Computed values

Within PET-OMat-S (machine-learned potential), ordered InP0.5As0.5 (space group P3m1) is found to have a volume of 28.0 Å³/atom.
HfBeSi (space group P6_3/mmc) was studied in DFT-PBEsol, where its lattice constant a equals 3.686 Å, its lattice constant c equals 7.047 Å, its density equals 8.635 g/cm³ and its mean distance to the nearest neighbour equals 2.340 Å.
CdSnNAs (space group R3m) was studied in PET-OMAD-S (machine-learned potential), where its lowest optical phonon at the zone centre (negative if imaginary) equals 41.58 cm⁻¹.
Within MACE-MPA-0 (machine-learned potential), Ti2NbHf2C5 (space group R3m) ((0001)-plane biaxial strain: -0.75%) is found to have a volume of 11.3 Å³/atom.